First-principles data

PBEsol predicts that H4CoO2Br2 (space group C2/m) has a formation energy of -0.85 eV/atom.